When TiCrRu4Ir2 (Cmmm) is calculated with revTPSS (remark: doubtful: it includes the strain energy of another functional's geometry), the mixing enthalpy with respect to P4/mmm TiCrIr<sub>6</sub> and P4/mmm TiCrRu<sub>6</sub> is -30.88 meV per atom. When TiCrRu2Ir4 (P4/mmm) is calculated with PBEsol+SOC (remark: doubtful: it includes the strain energy of another functional's geometry), the mixing enthalpy with respect to P4/mmm TiCrIr<sub>6</sub> and P4/mmm TiCrRu<sub>6</sub> is -41.94 meV per atom. We ran r2SCAN on TiCrRu5Ir (Amm2) (remark: doubtful: the cells may be in different spin or electronic states, so their differences needn't come from the stated change) and found that its mixing enthalpy with respect to P4/mmm TiCrIr<sub>6</sub> and P4/mmm TiCrRu<sub>6</sub> is -10.39 meV per atom.